{"formula": "CdMg4ZnO6", "sg": "Cm", "case": "neutral O vacancy defect (next to 1 Cd and 3 Mg), 36-atom simulation cell", "xc": "DFT-r2SCAN", "average outward breathing displacement of the defect's nearest neighbours [Å]": -0.050, "largest displacement magnitude among host-lattice atoms [Å]": 0.494}